r2SCAN gives SnGe5 (Imm2) (+1.5% biaxial strain in the (010) plane) a density of states within about 0.2 eV of the Fermi energy of 0.018 states/eV per atom, an E_strain of 5.062 meV per atom and a mean in-plane stress (negative in compression) of 2.122 GPa. optB88-vdW predicts that LaFeGe3 (I4mm) has a density of states within about 0.2 eV of the Fermi energy of 0.510 states/eV per atom. rSCAN predicts that RhCu2Al4 (I4/mmm) has a density of states within about 0.2 eV of the Fermi energy of 0.298 states/eV per atom. WC predicts that tetragonal As₂BaZn₂ (P4/mmm) (remark: doubtful) has a density of states within about 0.2 eV of the Fermi energy of 0.292 states/eV per atom. r2SCAN+rVV10 gives MnIr2 (Cmmm) (+2.4% uniaxial strain along [010]) a density of states within about 0.2 eV of the Fermi energy of 0.916 states/eV per atom, a spin polarization near the Fermi level of 55.11 %, a maximum local spin moment of 3.457 Bohr magnetons, an E_strain of 7.550 meV per atom and a longitudinal stress in uniaxial tension (+) or compression (−) of 7.253 GPa. r2SCAN predicts that tetragonal Al₂WZn (I4/mmm) has a density of states within about 0.2 eV of the Fermi energy of 0.067 states/eV per atom. HSE06 predicts that VNb2 (Cmmm) has a density of states within about 0.2 eV of the Fermi energy of 1.213 states/eV per atom. rev-vdW-DF2 predicts that tetragonal CuGaSc₂ (P4/mmm) has a density of states within about 0.2 eV of the Fermi energy of 0.922 states/eV per atom. mBEEF gives monoclinic AuBi₃Ni (P2₁/m) (+4.5% shear strain between [010] and [001]) a density of states within about 0.2 eV of the Fermi energy of 0.433 states/eV per atom. rVV10 gives hexagonal AlN₂V₄Zn (P-6m2) a density of states within about 0.2 eV of the Fermi energy of 0.687 states/eV per atom. LDA predicts that tetragonal CdCuLa₂ (P4/mmm) has a density of states within about 0.2 eV of the Fermi energy of 1.041 states/eV per atom and an average Fermi velocity of 3.549 10⁵ m/s. HSE06 gives Mg2IrAl3 (R-3m) a density of states within about 0.2 eV of the Fermi energy of 0.289 states/eV per atom. HSE12s gives orthorhombic B₂Ir₂Y (Fddd) a density of states within about 0.2 eV of the Fermi energy of 0.348 states/eV per atom. HSE03 gives TiNb2Sn (Ama2) a density of states within about 0.2 eV of the Fermi energy of 1.220 states/eV per atom. vdW-DF-C09 gives 1T-NbTe2 (P-3m1) (+2.25% uniaxial strain along [11-20]) a density of states within about 0.2 eV of the Fermi energy of 0.695 states/eV per atom, an average Fermi velocity of 4.210 10⁵ m/s, an E_strain of 3.829 meV per atom and a longitudinal stress in uniaxial tension (+) or compression (−) of 2.120 GPa. WC gives Au3Pt (I4/mmm) a density of states within about 0.2 eV of the Fermi energy of 0.337 states/eV per atom and an average Fermi velocity of 8.673 10⁵ m/s. HSE06 gives hexagonal AuBa₂Cu (P6₃/mmc) (+1.5% uniaxial strain along [1-100], other dimensions held) a density of states within about 0.2 eV of the Fermi energy of 0.500 states/eV per atom, an E_strain of 1.168 meV per atom and a longitudinal stress in uniaxial tension (+) or compression (−) of 0.647 GPa. LDA predicts that monoclinic BIn₂NP₂ (Cm) has a density of states within about 0.2 eV of the Fermi energy of 0.059 states/eV per atom. r2SCAN gives tetragonal Ag₂SrZr (P4/mmm) a density of states within about 0.2 eV of the Fermi energy of 1.006 states/eV per atom, an average Fermi velocity of 2.861 10⁵ m/s, an unscreened plasma energy averaged over polarisation directions of 3.613 eV, an intraband plasma frequency ω_p (E ∥ ab) of 4.145 eV, an unscreened plasma frequency along c of 2.193 eV and a ⟨ρλ⟩ (orientational average) of 13.70 10⁻¹⁶ Ω m². r2SCAN gives tetragonal ordered Ta₁.₅Nb₀.₅Re (P4/mmm) a density of states within about 0.2 eV of the Fermi energy of 0.403 states/eV per atom. GAM gives Sb2Al3P5 (I-4m2) (at 3 GPa) a density of states within about 0.2 eV of the Fermi energy of 0.154 states/eV per atom. vdW-DF2 gives LaRuRhAs2 (I-4m2) (on the lattice of CaRuRhAs2) (remark: doubtful: it relaxed to a cell whose proportions differ from the given one's by over 8%) a density of states within about 0.2 eV of the Fermi energy of 0.653 states/eV per atom. r2SCAN predicts that tetragonal Ga₂GdIr₂ (I4/mmm) (-2% uniaxial strain along [001]) has a density of states within about 0.2 eV of the Fermi energy of 0.432 states/eV per atom, a spin polarization near the Fermi level of -14.87 %, a maximum local spin moment of 7.160 Bohr magnetons, an E_strain of 3.610 meV per atom and a longitudinal stress in uniaxial tension (+) or compression (−) of -3.243 GPa. r2SCAN+D3(BJ) predicts that trigonal Nb₂Ru (P-3m1) (at 2 GPa) has a density of states within about 0.2 eV of the Fermi energy of 0.430 states/eV per atom.